[SevenNet-0 (machine-learned potential)] Mg₂Cd₂ZnSe₅ [Imm2, orthorhombic]: bulk modulus B_0 = 47 GPa
[HSE06] MgLaAuGa [F-43m]: mean atomic volume = 22.9 Å³/atom
[PBEsol] BiTeS [C2/m, monoclinic]: length of lattice vector a = 15.14 angstrom, cell length b = 4.244 angstrom, lattice parameter c = 5.666 angstrom, ρ = 6.769 g/cm^3, mean nearest-neighbour (NN) spacing = 2.727 angstrom, conventional unit cell angle β = 96.36 degrees
[MACE-MPA-0 (machine-learned potential)] LiAgPb2I6 [R3]: lowest Γ-point phonon frequency excluding acoustic modes (imaginary reported as negative) = 21.21 cm^-1
[PBEsol] Zr₂WV₃ [R-3m, rhombohedral]: bulk modulus B_0 = 171 GPa
[M06-SX] GeCu [P6₃/mmc, hexagonal] (remark: doubtful): mean magnitude of the group velocity on the Fermi surface = 14.18 10⁵ m/s
[PBEsol] PbSiGe2 [C2/m]: density of electronic states g(E) within roughly 0.2 eV on either side of the Fermi level = 0.090 states/eV per atom
[GW (G0W0 from r2SCAN)] GaAlN2 [R3m], at 2 GPa: calculated bandgap = 4.44 eV